Calculated properties

## LuBiTi2O6 (P4/mmm)
HSE06 results
theoretical band gap: 0.00 eV

## VSnPtSe6 (P3m1), +0.5% strain applied along the [11-20] axis
rev-vdW-DF2 results
net moment: 0.14 μB/atom

## AlSc2N3 (I4/mmm)
r2SCAN results
elastic constant C33: 412.0 GPa
elastic constant C44: 194.3 GPa
Poisson's ratio (Hill average): 0.191
longitudinal speed of sound in a polycrystal: 10.33 km/s
transverse speed of sound in a polycrystal: 6.383 km/s
elastic Debye temperature: 955.6 K

## zinc-blende GaAs, -1.5% (001) biaxial strain
bond-order (force field) results
energy relative to the unstrained cell: 4.004 meV/atom
mean in-plane stress, positive in tension: -1.903 GPa